DFT results

- tetragonal Cu2La3(001) slab [I4/mmm, No. 139]: r2SCAN γ_surf 0.68 J/m2
- Sc2GaP [Cmcm]: r2SCAN mean atomic volume 19.5 Å^3/atom
- monoclinic Al18Ni9CoMn8 [C2/m, No. 12]: r2SCAN incompressibility 115 GPa
- SrPd3B [Pm-3m]: r2SCAN density ρ 8.38 g/cm³, cohesive energy 4.52 eV/atom, total DOS at the Fermi energy 0.772 per eV per atom
- Fe31IrPd32 [I4/mmm]: r2SCAN density ρ 10.06 g/cm³, decomposition energy ΔE_d (compound minus competing phases) 23 meV atom⁻¹, cohesive energy 4.53 eV/atom, total DOS at the Fermi energy 0.63 per eV per atom
- tetragonal AlCr3 [P4/mmm, No. 123]: r2SCAN mean atomic volume 13.3 Å^3/atom
- orthorhombic AlPd2Pr(001) slab [Pnma, No. 62]: RPBE (remark: on (001), next to Pr) RPBE energy barrier for dissociative chemisorption of H2(g) 0.16 eV, E_TS for H2 dissociation in RPBE 0.16 eV
- monoclinic CdCu2SiTeS3 [Cm, No. 8]: the study of doping limits (r2SCAN, against HSE06's band edges) n-type Fermi-level pinning position below the conduction band edge 0.81 eV, p-type Fermi level limit above E_v -0.07 eV
- Ba3In(BO3)3 [R-3]: r2SCAN density ρ 5.27 g/cm³, decomposition energy ΔE_d (compound minus competing phases) -32 meV atom⁻¹, cohesive energy 6.12 eV/atom
- tetragonal Cr3Sr2As2O2(105) slab [I4/mmm, No. 139]: r2SCAN+rVV10 γ_surf 1.24 J/m2
- tetragonal SnCdCu2Te4(001) slab [I-42m, No. 121]: r2SCAN γ_surf 0.28 J/m2
- chalcopyrite silver indium disulfide: an optimally tuned hybrid (PBE-based, with a spin-orbit correction) theoretical direct–fundamental bandgap difference (optimally tuned hybrid functional) 0.00 eV
- triclinic (C6H13N2)(H2AsO4)·H2O [P-1, No. 2]: r2SCAN high-frequency dielectric constant ε_∞ (r2SCAN) 2.51
- monoclinic tellurium pentoxide [P2_1, No. 4]: r2SCAN depth of the electron polaron state below the conduction band minimum 1.43 eV, stabilization energy due to electron self-trapping 0.19 eV, depth of the self-trapped electron level on Te 1.43 eV
- cubic AgRu16Si15(331) slab [Fm-3m, No. 225]: r2SCAN γ_surf 2.00 J/m2
- monoclinic HgNaGe [P2_1/c, No. 14]: LDA density ρ 7.48 g/cm³, decomposition energy ΔE_d (compound minus competing phases) 39 meV atom⁻¹, total DOS at the Fermi energy 0.17 per eV per atom